| formula | space group | case | method | remark | substitution energy [eV] |
|---|---|---|---|---|---|
| Cd3S2Se | C2 | selenium-site bismuth, 1 of 4 replaced | r2SCAN+D4 | doubtful: it includes the strain energy of another functional's geometry | 2.7 |